1. Sc3Fe2Si3 (space group Cmcm, No. 63): DFT (PBE) formation energy from the elements -0.8 eV atom⁻¹
2. LaCeOs4 (space group R-3m): DFT (r2SCAN) average volume per atom 19 A^3/atom
3. Na8O(PO4)2 (space group R-3): DFT (r2SCAN) magnetic moment 0.0 μB/atom
4. LiCu2Ge (space group Fm-3m): r2SCAN, Reuss's bound at 300 K Reuss bulk modulus K_R at room temperature (r2SCAN) 92.4 GPa
5. Au2SiS4 (space group P2/c, No. 13): r2SCAN+rVV10 average volume per atom 24 A^3/atom
6. RhPd4Pt3 (space group R-3m, No. 166): DFT (PBE) ρ_calc 15.19 g/cc, E_compound − E_competing phases 15 meV/atom, cohesive energy of the solid 4.66 eV atom⁻¹, N(E_F) 1.98 per eV per atom
7. NaAlGeSe4 (space group I-4): GW (G0W0 from r2SCAN) calculated band gap E_g 3.5 eV
8. zirconium thallium carbide MAX phase: DFT (r2SCAN) bulk modulus 126 GPa
9. CsCuCrF6 (space group Imma, No. 74): r2SCAN+rVV10 formation energy from the elements -2.8 eV atom⁻¹
10. HoRuGe (space group Pnma): DFT (PBE) (remark: 4f moments left out) magnetic moment 0.0 μB/atom
11. PbGe2I6 (space group R-3m): r2SCAN+rVV10 average volume per atom 38 A^3/atom
12. barium hexafluoroplumbate (BaPbF6) (space group R-3m, No. 166): hybrid DFT (HSE06) calculated E_g (direct) 5.34 eV
13. LiCaCuF6 (space group P-31c, No. 163): DFT (r2SCAN) (remark: the magnetic order is undecided) maximum on-site magnetic moment 1.23 μ_B, μ_0M_s 0.22 T, lowest energy among non-FM spin configurations, referenced to FM 0.0 meV per magnetic atom
14. Cu2ZnTiS4 (space group P-42m, No. 111): hybrid DFT (HSE06) calculated band gap E_g 2.7 eV
15. Tl2Cd2Te3 (space group Imm2): r2SCAN+rVV10 average volume per atom 33 A^3/atom
16. CoNi (space group P-6m2): DFT (r2SCAN) average volume per atom 11 A^3/atom